Task: estimate the r²SCAN result for PdTcF6 in R-3.
Answer: μ_0M_s 0.11 T

Task: estimate the r²SCAN result for Ni$_{5}$Pt$_{2}$Cu$_{2}$ in C2/m, #12.
Answer: μ_0M_s 0.46 T and DOS spin polarization at E$_{F}$ -67 %